C4H22Cl3O10Pr [No. 2] / r2SCAN+rVV10 / G: 11.0 GPa / elastic modulus (E): 29.1 GPa / Poisson ratio (ν): 0.32 / density ρ: 2.12 g/cm3 / K: 26.6 GPa / universal anisotropy index A^U: 0.80
C4H14O6P2Sn [No. 14] / r2SCAN+rVV10 / G: 8.9 GPa / elastic modulus (E): 21.8 GPa / Poisson ratio (ν): 0.23 / density ρ: 2.18 g/cm3 / K: 11.6 GPa / universal anisotropy index A^U: 1.5
SrMg2IrZn [P4/mmm] / r²SCAN / G: 17.3 GPa / elastic modulus (E): 47.3 GPa / Poisson ratio (ν): 0.37 / density ρ: 5.36 g/cm3 / K: 59.2 GPa / universal anisotropy index A^U: 18
Co2NbYSb2 [No. 31] / r²SCAN / G: 73.3 GPa / elastic modulus (E): 184 GPa / Poisson ratio (ν): 0.25 / density ρ: 7.89 g/cm3 / K: 123 GPa / universal anisotropy index A^U: 0.33
Ru3V3Si2 [No. 160] / r²SCAN / G: 123 GPa / elastic modulus (E): 317 GPa / Poisson ratio (ν): 0.29 / density ρ: 8.31 g/cm3 / K: 255 GPa / universal anisotropy index A^U: 0.03
Bi2NiZr6 [No. 189] / r²SCAN / G: 60.5 GPa / elastic modulus (E): 154 GPa / Poisson ratio (ν): 0.27 / density ρ: 8.53 g/cm3 / K: 112 GPa / universal anisotropy index A^U: 0.18
K8(H6TeO6)(P8O24)·2H2O [No. 2] / r²SCAN / G: 11.4 GPa / elastic modulus (E): 30.2 GPa / Poisson ratio (ν): 0.33 / density ρ: 2.55 g/cm3 / K: 27.2 GPa / universal anisotropy index A^U: 2.2
ordered Zr1.5Ti0.5Zn [No. 123] / r²SCAN / G: 35.5 GPa / elastic modulus (E): 95.8 GPa / Poisson ratio (ν): 0.35 / density ρ: 6.51 g/cm3 / K: 105 GPa / universal anisotropy index A^U: 1.4
Ba3Mg2Cu2Sb4 [P-3m1] / r2SCAN+rVV10 / G: 31.2 GPa / elastic modulus (E): 76.3 GPa / Poisson ratio (ν): 0.22 / density ρ: 5.38 g/cm3 / K: 45.9 GPa / universal anisotropy index A^U: 0.11
AlAuSe2 [No. 72] / r2SCAN+rVV10 / G: 16.7 GPa / elastic modulus (E): 41.9 GPa / Poisson ratio (ν): 0.25 / density ρ: 6.60 g/cm3 / K: 24.6 GPa / universal anisotropy index A^U: 1.2
Pd6Ge2As [No. 189] / r²SCAN / G: 38.7 GPa / elastic modulus (E): 108 GPa / Poisson ratio (ν): 0.39 / density ρ: 10.4 g/cm3 / K: 159 GPa / universal anisotropy index A^U: 2.6
YCo2Al3 [P6/mmm] / r²SCAN / G: 74.5 GPa / elastic modulus (E): 184 GPa / Poisson ratio (ν): 0.24 / density ρ: 5.07 g/cm3 / K: 116 GPa / universal anisotropy index A^U: 0.03
Na2TiSi4O11 [I4/m] / r²SCAN / G: 50.4 GPa / elastic modulus (E): 120 GPa / Poisson ratio (ν): 0.19 / density ρ: 2.82 g/cm3 / K: 63.1 GPa / universal anisotropy index A^U: 0.55 [experiment: density 2.75 g/cm³ (narsarsukite)]
La4B2CI5 [C2/m] / r2SCAN+rVV10 / G: 14.6 GPa / elastic modulus (E): 37.4 GPa / Poisson ratio (ν): 0.28 / density ρ: 5.27 g/cm3 / K: 26.2 GPa / universal anisotropy index A^U: 3.1
Ta2FeS6 [No. 8] / r2SCAN+rVV10 / G: 29.2 GPa / elastic modulus (E): 73.7 GPa / Poisson ratio (ν): 0.26 / density ρ: 6.13 g/cm3 / K: 37.0 GPa / universal anisotropy index A^U: 5.6
AlPS4 [No. 23] / r2SCAN+rVV10 / G: 8.7 GPa / elastic modulus (E): 22.2 GPa / Poisson ratio (ν): 0.28 / density ρ: 2.11 g/cm3 / K: 12.0 GPa / universal anisotropy index A^U: 14
In2RhRu [No. 225] / r²SCAN / G: 86.9 GPa / elastic modulus (E): 224 GPa / Poisson ratio (ν): 0.29 / density ρ: 11 g/cm3 / K: 178 GPa / universal anisotropy index A^U: 0.17
Ni3Cu [Pmmm] / r²SCAN / G: 86.2 GPa / elastic modulus (E): 227 GPa / Poisson ratio (ν): 0.31 / density ρ: 9.28 g/cm3 / K: 203 GPa / universal anisotropy index A^U: 1.2
Y6As3PS2 [No. 12] / r²SCAN / G: 60.3 GPa / elastic modulus (E): 147 GPa / Poisson ratio (ν): 0.22 / density ρ: 5.08 g/cm3 / K: 87.7 GPa / universal anisotropy index A^U: 0.52
K2MnC2O6 [No. 166] / r2SCAN+U / G: 22.3 GPa / elastic modulus (E): 59.6 GPa / Poisson ratio (ν): 0.34 / density ρ: 3.04 g/cm3 / K: 53.3 GPa / universal anisotropy index A^U: 4.3
SnZrSc2 [No. 123] / r²SCAN / G: 41.9 GPa / elastic modulus (E): 106 GPa / Poisson ratio (ν): 0.27 / density ρ: 5.47 g/cm3 / K: 77.8 GPa / universal anisotropy index A^U: 1.5
CsZrPS5 [P-1] / r2SCAN+rVV10 / G: 7.3 GPa / elastic modulus (E): 18.6 GPa / Poisson ratio (ν): 0.27 / density ρ: 3.13 g/cm3 / K: 9.8 GPa / universal anisotropy index A^U: 4.8
In2Pd9V [No. 123] / r²SCAN / G: 56.7 GPa / elastic modulus (E): 153 GPa / Poisson ratio (ν): 0.35 / density ρ: 11.1 g/cm3 / K: 165 GPa / universal anisotropy index A^U: 1.2
Zn3Pt2Sr3 [No. 63] / r²SCAN / G: 19.1 GPa / elastic modulus (E): 50.5 GPa / Poisson ratio (ν): 0.32 / density ρ: 7.17 g/cm3 / K: 45.9 GPa / universal anisotropy index A^U: 0.52
V2Zn2BaO8 [No. 148] / r²SCAN / G: 40.3 GPa / elastic modulus (E): 103 GPa / Poisson ratio (ν): 0.28 / density ρ: 4.95 g/cm3 / K: 66.0 GPa / universal anisotropy index A^U: 1.1
CuPt6Pd [No. 123] / r²SCAN / G: 78.1 GPa / elastic modulus (E): 212 GPa / Poisson ratio (ν): 0.36 / density ρ: 18.8 g/cm3 / K: 249 GPa / universal anisotropy index A^U: 0.40
Zn4Cu5Ca2 [No. 69] / r²SCAN / G: 31.2 GPa / elastic modulus (E): 82.7 GPa / Poisson ratio (ν): 0.32 / density ρ: 5.97 g/cm3 / K: 76.7 GPa / universal anisotropy index A^U: 0.49
Cu9Ni2La3 [No. 71] / r²SCAN / G: 31.5 GPa / elastic modulus (E): 84.8 GPa / Poisson ratio (ν): 0.35 / density ρ: 7.96 g/cm3 / K: 90.6 GPa / universal anisotropy index A^U: 0.20
La2FeAl [Cm] / r²SCAN / G: 10.0 GPa / elastic modulus (E): 26.9 GPa / Poisson ratio (ν): 0.34 / density ρ: 5.36 g/cm3 / K: 25.1 GPa / universal anisotropy index A^U: 9.5
CdC2H3PO3·H2O [No. 31] / r2SCAN+rVV10 / G: 12.4 GPa / elastic modulus (E): 30.9 GPa / Poisson ratio (ν): 0.25 / density ρ: 3.03 g/cm3 / K: 17.6 GPa / universal anisotropy index A^U: 2.1
RhLa3Si2 [No. 62] / r²SCAN / G: 25.5 GPa / elastic modulus (E): 67.0 GPa / Poisson ratio (ν): 0.31 / density ρ: 6.09 g/cm3 / K: 58.4 GPa / universal anisotropy index A^U: 0.99
TiNiBi2O6 [No. 146] / r2SCAN+U / G: 49.3 GPa / elastic modulus (E): 129 GPa / Poisson ratio (ν): 0.31 / density ρ: 8.26 g/cm3 / K: 106 GPa / universal anisotropy index A^U: 0.99